Simulation summary

Q: What does r2SCAN, without spin-orbit coupling, averaged at 300 K give for Li3CdZn2In3As3P3 (Pmm2, No. 25)?
A: The mean hole mass is 0.24 mₑ.

Task: estimate the r2SCAN, averaged at 300 K, over all directions result for ordered Mg0.5Zn0.5SiAs2 (I-4, No. 82).
Answer: mean hole mass 0.41 mₑ